## Si0.5Ge0.5(100), with OH on each dimer's Si and H on its Ge, on alternate sides of the row, recoil ejection of H from the surface, single recoil event of 5.239 eV, outermost H knocked outward at 0° to the surface normal, 1 H-O bond to the substrate, 1.22 nm² supercell at 0 K
r2SCAN molecular dynamics results
rise of the H (at 1.81 fs): 0.53 Å
rise of the H (at 4.31 fs): 1.01 Å
rise of the H (at 9.4 fs): 1.51 Å
rise of the H (at 17.12 fs): 2.00 Å

## β polymorph of Si3N4 with 6.0 OH and 6.0 NH per nm² on its (0001) facet, recoil ejection of H from the surface, outward normal impulse on the hydrogen atom, bound to 1 surface oxygen atom and recessed 0.07 Å from the highest atom, recoil energy 7.51 eV, one trajectory in a 1.50 nm² cell at 0 K
r2SCAN molecular dynamics results
rise of the H (at 1.43 fs): 0.54 Å
rise of the H (at 2.99 fs): 1.07 Å
rise of the H (at 4.86 fs): 1.55 Å
rise of the H (at 8.01 fs): 2.04 Å
rise of the H (at 12.76 fs): 2.53 Å